With r2SCAN, we obtain for an unsupported (100) film with a thickness of 3.06 nm, made of ruthenium monosilicide (Pm3̄m) (21 atomic layers, Si-terminated on both sides, T = 300 K, transport along [010], projected onto atomic spheres) a fraction of the ballistic conductance carried by surface states (more than 75% of their weight within 5 Å of the surface) of 42 %.